Within HSE06 on r²SCAN geometries, an H atom (neighbours In at 1.78 Å (which has 4 O), In at 2.17 Å (5 O); nearest O at 2.44 and 2.71 Å) at an O vacancy holding two H (charge 0; as two H on metals; the missing O was bonded to 1 In, 1 Ga and 1 Zn; nearest metals Ga at 1.9 Å, Zn at 2.3 Å, In at 2.5 Å, Ga at 2.8 Å and Ga at 3.1 Å) in InGaZnO4 in the amorphous phase (remark: such values missed their lab check, which had only other elements; a learned potential made the glass; includes a lasting rearrangement of the glass) is found to have a ²H quadrupole coupling constant C_Q of 0.058 MHz and an electric-field-gradient (EFG) asymmetry η of 0.12.
Within PBEsol on HSE06 geometries, interstitial Fe in diamond cubic Si [Fd-3m] (charge +1, spin 3/2, about C3v symmetry, nucleus: Si with 4 Si at 2.36 to 2.42 Å and 1 Fe at 2.70 Å, 2.7 Å from the atom with the most spin, mean of 3 alike) is found to have a Voronoi spin population of the atom of 0.011 electrons.
Within LAK on r²SCAN geometries, an O atom (bonded to 2 In and 2 Zn at 1.90 to 2.25 Å) in amorphous mixed oxide of indium, gallium and zinc in the atomic proportions 5:1:6 (defect-free, quenched sample 4) (remark: such values missed their lab check; a learned potential made the glass) is found to have a ¹⁷O QCC (C_Q) of -2.47 MHz.
Within PBE0-D3(BJ) on r²SCAN+rVV10 geometries, one H2 molecule in ZrO2 glass (remark: not checked against measurements; a learned potential made the glass; for the intact gas, which may also react with the glass; in some cells the gas reacts beyond the saddle, or a lower path may be missing) is found to have a median activation energy of permeability for 5 model cells (peak of the lowest-barrier path across the glass, gas-phase reference) of 1.98 eV and an energy barrier for diffusion along the easiest path through the glass (highest point minus lowest-energy site, median of 5 supercells) of 1.80 eV.
Within r2SCAN meta-GGA, the polar Pca2₁ phase of HfO2 with 6.25 cat.% Ni and compensating vacancies on 3.12% of O sites (stress-free, one quasi-random Hf30Ni2O62 cell) is found to have a mean static dielectric constant at fixed strain of 21.1, a κ along the long axis a (static, fixed strain) of 18.7, a constant-strain static dielectric constant, b-axis component of 22.1 and a polar-axis (c) static dielectric constant, strain-clamped of 22.5.
polar orthorhombic ZrO2 (Pca21) with clustered Ge dopants on 12.5% of the cation sites (stress-free, Zr28Ge4O64 cell, lowest unconstrained path found for polarization reversal in 32 formula units) was studied in r2SCAN meta-GGA (remark: not checked against measurements), where its polarisation switching barrier equals 5.4 meV per formula unit.
Within LAK ΔSCF on r²SCAN geometries, an O atom (of a hydroxyl; neighbours Zn at 1.97 Å (which has 5 O), In at 2.31 Å (5 O), In at 2.34 Å (5 O); H at 0.998 Å; 1.0 Å from the defect) at interstitial H (charge +1; as a hydroxyl; nearest metals Zn at 2.3 Å, Zn at 2.3 Å, In at 2.6 Å, In at 2.9 Å and In at 3.0 Å) in amorphous mixed oxide of indium, gallium and zinc in the atomic proportions 3:1:2 (remark: a learned potential made the glass; without the cell's charged background, about 0.2 eV higher per unit of positive charge) is found to have a ΔBE(O 1s) relative to the O mean in the defect-free film of 1.61 eV.
Within ωB97M-V/C-PCM//B3LYP-D4, aqueous-phase Si–N bond cleavage by H2O in the silicon nitride model cluster Si(NH2)2(OH)-NH2 (3 further explicit waters, in pure water, associative path) (remark: this method missed its lab check; ωB97M-V's Si-N barriers are far below those from measured etch rates) is found to have a ΔG‡(25 °C, largest rise from reactants or any earlier minimum) of 70.1 kJ/mol and a log10 of the pseudo-first-order Eyring rate constant per bond in s⁻¹ at 25 °C in pure water of 0.5.
SiH2SiH2* on the Si-terminated RhSi(011) surface (MnP structure type, axes b < a < c) was studied in rev-vdW-DF2 (remark: this method missed its lab check; some starts fell apart, so it may be short-lived), where its E_f (vs. SiH4(g), H2(g)) equals -1.63 eV.
the aqueous cleavage of the Ge-Si bond of GeH-Si at a corner of a ten-atom cage cut from silicon and capped with H, as on a (111) face, with Si elsewhere (a cluster model of SiGe) by water (3 further explicit waters, in pure water, direct path with no adduct) was studied in r²SCAN-D4/SMD//B3LYP-D4 (remark: this method missed its lab check; in ωB97M-V/SMD it lies below a neighboring minimum, so is no barrier from that side), where its free energy of the hydrogen-transfer transition state TS2 with respect to the isolated reactants at 25 °C equals 165.6 kJ/mol.
NH3 adsorbed on hydroxylated α-Al2O3(0001), with 15.3 bridging OH per nm² (coverage 0.73 per nm², intact) was studied in r²SCAN+rVV10, where its sum of the net atomic Bader charges over the adsorbate equals 0.04 e and its shift in the local vacuum level above the surface upon adsorption equals 0.15 eV.
a Ge3≡Ge• dangling bond near the SiO2/Ge(001) interface (1.1 Å into the Ge from interface 2, total charge 0, reaction: Ge• + H2 → Ge-H + H) was studied in HISS + transition-state theory with a kT/h prefactor (remark: one path at one site in one model; not checked against measurements), where its log10(k_forward [s⁻¹]), ZPE included, at 125 °C equals -3.6 and its log10(k_forward [s⁻¹]), ZPE included, at 400 °C equals 3.4.
The reaction Ga (adatom) + Si (top layer) → Ga (top layer) + Si (adatom) (an adatom's exchange into the top layer) on clean Si(001)-2×1 at an in-plane strain of −3.0% (2.22 nm² cell) was studied in r²SCAN+rVV10 (remark: a bare dimer is flat rather than buckled in some state; a structure isn't fully relaxed), where its ZPE correction to E_a equals -0.03 eV.
Bi_Si in beta-SiC (charge +1) was studied in r2SCAN meta-GGA, where its diagonal element of the isotropic on-site force-constant matrix of Bi equals 27.7 eV/Å².
the gas-phase dissociation MoO(acac)2⁻ → Mo(acac)2⁻ (rearranged) + O (acac: acetylacetonato) was studied in ωB97M-V//ωB97X-D3(BJ) (remark: not checked against measurements; a ground state's spin is unsure), where its 0 K dissociation energy equals 5.82 eV.
Within DFT (PBEsol), Co diffusion along the Σ9 (221)[1-10] symmetric tilt grain boundary in fcc Cu (remark: the same calculation in r2SCAN missed its lab check) is found to have an E_seg relative to the most stable bulk Cu site (negative = bound) of -0.01 eV.